Compound; Case; Functional; Remark; Δns in the atomic sphere relative to the same atom without the defect
amorphous InGaZnO₄ (a-InGaZnO₄); "Ga atom (with a share of the trapped electrons; neighbours O at 1.92, 1.93, 1.95 and 2.02 Å; nearest metal Zn at 3.07 Å; 1.85 Å from the defect) at an O vacancy (charge 0; the missing O was bonded to 3 In and 1 Ga; nearest metals Ga at 1.8 Å, In at 2.0 Å, In at 2.3 Å, In at 2.6 Å and Ga at 3.6 Å)"; r²SCAN; "a learned potential made the glass; it may ionize in a larger cell"; 0.07